Computed values

When the (1 1 0) surface plane of magnesium zinc oxide (MgZn2O3) [C2221, #20] (film thickness 8.6 Å) is calculated with DFT-r2SCAN, the surface energy γ is 1.91 J m⁻².
We ran HSEsol on a (1 1 0)-oriented intermetallic Ru2CoNi2Al5 surface [P4mm, #99] (film thickness 4.2 Å) (remark: doubtful: it includes the strain energy of another functional's geometry) and found that its surface energy γ is 2.53 J m⁻².
We ran PET-OMat-S (machine-learned potential) on a (0 1 0)-oriented Br3ClPdTl2 surface [Amm2, #38] (film thickness 10.1 Å) and found that its surface energy γ is 0.11 J m⁻².
We ran DFT-r2SCAN on a (1 1 0)-oriented intermetallic Fe3Co3Pt2Ni2 surface [P4mm, #99] (film thickness 5.9 Å) and found that its surface energy γ is 2.36 J m⁻².
We ran HISS+SOC on a (0 1 0)-oriented CsNO3Os surface [Pnma, #62] (film thickness 3.6 Å) (remark: doubtful: it includes the strain energy of another functional's geometry) and found that its surface energy γ is 0.11 J m⁻².
When the (100) surface of YbVO4 [I41/amd] (7.0 Å film) is calculated with DFT-r2SCAN (remark: doubtful: the reference from which the result counts may be unsound), the surface energy γ is 0.54 J m⁻².
When the (100) surface of Ir2Si [Pnma] (13.1 Å film) is calculated with PET-MAD-S 1.6 (machine-learned potential), the surface energy γ is 2.52 J m⁻².
We ran optB88-vdW on a (1 1 0)-oriented intermetallic Ti4RhAg surface [P4/mmm, #123] (film thickness 4.2 Å) (remark: doubtful: it includes the strain energy of another functional's geometry) and found that its surface energy γ is 2.14 J m⁻².